Calculated properties

## gaseous GeCl(NMe2)2, name: chlorobis(dimethylamido)germanium
ωB97M-V//ωB97X-D3(BJ) results
remark: not checked against measurements; spin-contaminated
first vertical ionization energy: 7.71 eV

## gaseous WF2⁺, quartet, cation of: tungsten difluoride
ωB97X-D3(BJ) results
r(W-F) (center to ligand): 1.792 Å
fluorine–tungsten–fluorine angle: 155 degrees

## pristine surface of amorphous InGaZnO₄, O atom (bonded to H and C, and to Zn of the surface; donating an H bond to O) of intact adsorbed MeOH, surface coverage 0.86 nm⁻²
HSE06 ΔSCF on r2SCAN+rVV10 geometries results
remark: not checked against measurements; one small patch, and a learned potential made the glass
O 1s core-level shift relative to O bonded to H and C in gas-phase methanol: 0.04 eV

## gaseous SiH(NMe2)2, name: bis(dimethylamido)hydridosilicon
ωB97M-V//ωB97X-D3(BJ) results
Si 3p weight in the excess-electron MO of the relaxed anion: 62 %
Si 3s weight in the excess-electron MO of the relaxed anion: 22 %
H 1s weight in the excess-electron MO of the relaxed anion: 5 %
root-mean-square (RMS) radius of the orbital occupied by the extra electron in the geometry-optimized anion: 1.8 Å

## a free-standing (010) film of 6 cation layers cut from polar orthorhombic (Pca21) ZrO2, polar axis c, with 2 × (O replaced by NH) on each face per 27 Å² cell
HSE06 on r2SCAN+rVV10 geometries results
remark: not checked against measurements; sensitive to the arrangement of H; the k-mesh can miss a band edge
electron affinity (EA) based on the bulk conduction band edge, averaged over the top and bottom surfaces: 1.37 eV

## vacant O site near the boundary between non-crystalline Al₂O₃ and non-crystalline InGaZnO₄, at a depth of 5.1 Å in amorphous Al₂O₃ from interface 2, 3-fold coordinated by Al
HSE06 results
remark: one site in one model; one charge is only metastable; includes a wider rearrangement of the stack; not converged with the cell's size; a lower structure may be missing; this method missed its lab check; includes rebonding
vertical transition level relative to the a-InGaZnO₄ valence band maximum, q = +1 → +2: 1.10 eV
Franck-Condon relaxation energy in charge state +2 after the vertical transition from +1: 3.78 eV
offset ΔQ of the potential energy minima in the configuration coordinate diagram, +2/+1: 18.9 amu^½ Å

## Mo(NH₃)F_ads → MoF_ads + NH₃_ads on Mo₂N(001) (β phase, Mo/N surface termination)
optB88-vdW//rev-vdW-DF2 results
remark: the same calculation in rev-vdW-DF2 missed its lab check
forward barrier Ea,fwd, referenced to the adsorbed reactant: 0.26 eV

## amorphous SiO₂ surface bearing 4.1 OH groups per nm², reaction [C7H17NO2Si]H* + MoCl5 → [C7H17NO2Si]MoCl4* + HCl at a full inhibitor layer of (3-aminopropyl)triethoxysilane (bound by APTES + H* → SiC7H18NO2* + C2H6O; 1.4 per nm²), lateral cell area: 1.45 nm²
HSE06-D3(BJ)//r2SCAN+rVV10 results
remark: not checked against measurements; one patch of a glass that a learned potential made; the separated products may be too high; the slab has a lower form
reaction energy between isolated reactants and isolated products: -0.52 eV

## gas-phase abstraction pathway from SiF₄ + H to SiF₃ + HF
ωB97M-V//ωB97X-D3(BJ) results
κ_Eck at 100 °C for the highest-lying TS: 1.6
κ_Eck at 200 °C for the highest-lying TS: 1.3
κ_Eck at 300 °C for the highest-lying TS: 1.2
κ_Eck at 400 °C for the highest-lying TS: 1.1

## hydroxylated In₂O₃ (bixbyite) (111), 3.4 bridging OH/nm^2, reaction O-H* + SiMe3(NMe2) → O-SiMe3* + HNMe2 (first ligand exchange), 1.78 nm² slab cell
r2SCAN+rVV10 results
remark: not checked against measurements
adsorption energy prior to reaction, negative for binding: -0.96 eV
energy of the separated products relative to the separated reactants: -0.24 eV
reaction energy for the lowest-energy site found, between separated reactants and separated products: -1.06 eV
reaction energy ΔE, separated reactants → adsorbed products (before desorption): -0.77 eV
desorption energy of the gaseous product: 0.53 eV

## perovskite CaZrO3, (001) film at 0% biaxial strain, space group Pnma
r2SCAN+rVV10 results
remark: not checked against measurements
deformation energy vs. the unstressed lattice: -0.1 meV per formula unit
mean of the two in-plane principal stresses (tension taken as positive): 0.0 GPa

## polar orthorhombic (Pca21) Hf0.5Zr0.5O2 with Gd on 3.12% of the cation sites and F on 1.56% of the anion sites, stress-free, one quasi-random Zr16Hf15GdO63F cell, uniform polarization reversal with oxygen crossing the cation planes, through Pbcm
r²SCAN results
remark: not checked against measurements
ΔEsw (switching barrier): 156.0 meV per formula unit
energy of the switched state referenced to the as-built state, dopants staying on the same sites: 0.5 meV per formula unit
half of the polarisation reversal 2P_s along the c-axis: 67.5 μC cm⁻²

## Y-Ta co-doped m-HfO₂ (P21/c), 6.25 cat% Y and 6.25 cat% Ta, Hf₂₈Y₂Ta₂O₆₄ SQS supercell, one configuration, matched to the polar phase's (001) plane at +2% biaxial strain, own lowest-energy orientation
LDA results
remark: not checked against measurements
shortest lattice parameter of the pseudocubic cell: 5.081 Å
intermediate pseudocubic lattice parameter: 5.089 Å
length of the longest pseudocubic cell edge: 5.292 Å

## CsCl-type RhAl(110) / one sheet of graphene / CsCl-type RhAl(110) junction, bottom to top, 5:12:5 surface-cell match, max strain 0.6%, close-packed rows of each layer rotated 5° then 5° from the layer below, zigzag rows for the sheet
r2SCAN + Landauer transport results
remark: this method missed its lab check on sharp joins of pure metals; an idealized interface
resistance-area product: 103 fΩ m²
mean electron reflection probability: 97.7 %
Landauer conductance per unit cross-sectional area: 0.009461 ×10¹⁵ S/m²

## pristine Ru(0001), W atom (in Cl4W; bonded to 4 Cl, and to 3 Ru of the surface) of the adsorbed product of the step WCl5 → WCl4* + Cl*, surface coverage 0.99 nm⁻²
r2SCAN ΔSCF on r2SCAN+rVV10 geometries results
remark: its lab check passed, but had no case like this; its calibration, in a metal, may not carry over; the product may have lower forms; less sure for a transition metal in a compound
W 4f7/2 BE (vs. EF, one-point calibration to experiment): 32.15 eV

## AuGa (Pnma), r²SCAN geometry, b < a < c setting
HSE06 + Boltzmann transport with a constant mean free path results
remark: the same calculation in r2SCAN missed its lab check; so anisotropic that a polycrystal's value can lie far from the mean
Hall carrier density at 295 K from the absolute value of the average Hall coefficient: 12.4 ×10²² cm⁻³
μ_Hall/ℓ (T = 295 K, MFP ℓ in nm): 0.376 cm² V⁻¹ s⁻¹

## amorphous In-Ga-Zn-O (In:Ga:Zn = 2:1:1), O atom (neighbours Ga at 2.03 Å (which has 5 O), In at 2.03 Å (4 O), In at 2.14 Å (5 O), In at 2.39 Å (7 O); 2.75 Å from the defect) at an O vacancy (charge +2; the missing O was bonded to 3 In and 1 Zn; nearest metals In at 2.4 Å, Zn at 2.5 Å, In at 2.6 Å, In at 2.6 Å and In at 3.4 Å)
LAK on r2SCAN geometries results
remark: such values missed their lab check; a learned potential made the glass
electric quadrupole coupling constant C_Q of the O-17 nucleus: 3.47 MHz
asymmetry ηQ of the quadrupole coupling tensor: 0.43

## surface reaction BN_ads → B_ads + N_ads on the Si termination of PtSi(011) (cell parameters b < a < c)
rev-vdW-DF2 results
remark: this method missed its lab check; the surface itself rearranges; the barrier may be far too high, as the path may not begin at the reactant's lowest pose
forward barrier Ea,fwd, referenced to the adsorbed reactant: 2.75 eV

## amorphous In-Ga-Zn-O (In:Ga:Zn = 1:3:2), Zn atom (bonded to 4 O at 1.92 to 2.18 Å), pristine structure from quench run 4
LAK on r2SCAN geometries results
remark: such values missed their lab check; a learned potential made the glass
nuclear quadrupole coupling constant C_Q of ⁶⁷Zn: 35.1 MHz

## N dopant at the O site of amorphous In-Ga-O with cation ratio In:Ga = 1:2, at an O site with original bond lengths of 1.94 and 1.97 Å (Ga–O) and 2.19 Å (In–O)
HSE06 (relaxed in HSE06) results
remark: a learned potential made the glass; not checked against measurements, and a related check on crystals missed; one site in one model
(1+/0) thermodynamic transition level below the conduction band edge: 1.19 eV
(0/1−) thermodynamic transition level below the conduction band edge: 0.82 eV
(1+/1−) thermodynamic transition level above the valence band edge: 2.02 eV
(1+/0) thermodynamic transition level above the valence band edge: 1.84 eV
(0/1−) thermodynamic transition level above the valence band edge: 2.21 eV

## Si3N4 on Si(111), N atom (bonded to 3 Si at 1.72 to 1.79 Å; 0.0 Å from the defect's centre; 5.1 Å into the amorphous Si3N4 from the interface) at an N dangling bond (backed by three Si) (charge -1; 5.1 Å into the amorphous Si3N4 from the interface) in a stack
r2SCAN ΔSCF on HSE06 geometries results
remark: atoms' shifts narrowly missed their lab check; one small model of the interface
N 1s CLS vs. the same atom with the defect absent: -2.69 eV

## O vacancy with 2 Y substituting for 2 neighboring Hf near the a-HfO₂/a-InGaZnO₄ interface, a-HfO₂ side of interface 1, d = 0.0 Å
HISS results
remark: one site in one model; includes a wider rearrangement of the stack; a lower structure may be missing; a nearby site is lower; a lower state of another sort isn't counted; a hybrid's energy for a metal is a doubtful reference; not checked against measurements
passivation reaction energy (negative if exothermic) exchanging atoms with hcp Y and hcp Hf (Fermi level at mid-gap of amorphous InGaZnO4): 4.39 eV

## Sb on Zr's site in amorphous Zr61Ni39, mean over sites
RPBE on r2SCAN geometries results
remark: the same calculation in r2SCAN missed its lab check; a learned potential made the glass; only 1 site gave a value; sites were chosen for an easy hop of the host's atom
excess activation energy of vacancy-mediated hopping over Zr's own (hop barrier difference less vacancy binding): 0.02 eV

## O solute atom at the [1-10]-axis Σ3 symmetric tilt CSL boundary on the (112) plane of bcc W, 1 solute atom per 0.74 nm²
r²SCAN results
remark: not checked against measurements
interstitial free-surface segregation energy relative to bulk W, solute left where the cleavage places it (negative when bound): -5.44 eV

## Ge–Ge bond scission by HF₂⁻ in water for the germanium model cluster Ge(GeH₃)₂F–GeH₃, 1 M etchant, 3 more waters treated explicitly, associative channel
ωB97M-V/SMD//B3LYP-D4 results
remark: this method missed its lab check
electronic energy of the pre-reaction complex with respect to the separated reactants: -37.7 kJ mol⁻¹
ΔE_elec of the first intermediate (adduct) vs. separated reactants: -31.9 kJ mol⁻¹
electronic energy of the second transition state relative to the separated reactants (Ge-F forms, Ge-Ge breaks and H transfer): 69.7 kJ/mol
ΔEel(separated reactants → IM2, bond broken and new group on the central atom): 65.8 kJ mol⁻¹
third-step (H transfer) transition-state electronic energy relative to the reactants at infinite separation: 76.4 kJ mol⁻¹
product complex (PC) electronic energy relative to infinitely separated reactants: -48.3 kJ mol⁻¹

## amorphous HfO₂ surface bearing 6.7 OH groups per nm², reaction O-[C3H9Si]* + Hf(NMe2)4 → O-Hf(NMe2)3* + [C3H9Si]NMe2 (Hf(NMe2)4 = tetrakis(dimethylamido)hafnium) at a full inhibitor layer of (dimethylamino)trimethylsilane (bound by SiMe3(NMe2) + H* → SiC3H9* + C2H7N; 2.5 per nm²), 1.19 nm² surface unit cell, gas-phase pressure of 10 Pa
transition-state theory on ωB97M-V//r2SCAN+rVV10 results
remark: not checked against measurements; an unconfirmed saddle; one patch of a glass that a learned potential made; other bonds change too; with estimated vibrations
log10(k/s⁻¹) from the adsorbed state at 250 °C: -6.8

## clean Si(001)-2×1, band of the Ge-H stretch of GeH bonded to three Si (one mode per cell) at the reacting site after the step SiH4(g) → SiH3* + H* (at neighbouring atoms of two dimers in one row (bare Ge and bare Ge)), 2.4 nm² cell
PBEsol results
remark: the product may have lower forms
ω_harm: 1990 cm-1

## ZrCp(NMe2)3 adsorbed on amorphous Si3N4 with 4.3 NH2 and 4.3 NH per nm², molecular adsorbate, areal density 0.86 nm⁻²
HSE06-D3//r2SCAN+rVV10 results
remark: not checked against measurements; partly dissociated, with a bond stretched by over 18%; one small patch, and a learned potential made the glass; the surface is metastable, as it has a lower form; a bond of the surface opens
adsorption energy E_ads (negative = exothermic): -1.63 eV

## polar orthorhombic (Pca21) Hf0.5Zr0.5O2 with Ga on 6.25% of the cation sites and compensating vacancies on 1.56% of the O sites, (111) film at +1% biaxial strain, one quasi-random Hf15Zr15Ga2O63 cell, uniform polarization reversal with oxygen crossing the cation planes, through Pbcm
LDA results
remark: the same calculation in r2SCAN+rVV10 missed its lab check; real films switch at far lower fields
ideal coercive field from the steepest point of the switching energy profile, forward: 16.6 MV/cm
Ec (intrinsic, max. path slope, backward): 17.6 MV/cm

## Ge, nearest-neighbor Fᵢ–C_Ge pair, minimum-energy configuration at every charge state
r²SCAN results
lowest principal elastic dipole moment at charge -1 and EF = Ev (positive sign: defect expands the lattice): -9.2 eV
intermediate principal double-force moment of the defect (elastic dipole, positive = expansive), charge -1, Fermi level at the top of the valence band: -8.5 eV
highest principal component of the elastic dipole tensor, P_max (charge state -1, Fermi level at the valence band maximum, positive for expansion of the host): -8.1 eV

## gas-phase oxidative addition MoCp2 + CH3OH → MoH(CH3O)Cp2
ωB97X-D3(BJ) results
d(O–H) of the broken bond in the product: 2.46 Å
BO_Mayer(O–H) of the broken bond in the product: 0.00
length of the newly formed Mo–O bond in the product: 2.03 Å
Mayer bond index for the Mo-O bond formed in the product: 0.76
length of the newly formed Mo–H bond in the product: 1.66 Å
Mayer bond index for the Mo-H bond formed in the product: 0.84

## interstitial H near the interface of amorphous Al2O3 on β-Ga2O3(-201), 0.0 Å into the β-Ga2O3 from interface 2, bonded to 1 O at charge +1, bonded to 1 Ga at charge -1, Fermi level at the VBM of β-Ga2O3, against H2 molecules
r²SCAN results
remark: one site in one model; the H stays a proton, with its electrons on the stack's own atoms; not checked against measurements
defect formation energy in charge state 0: 1.58 eV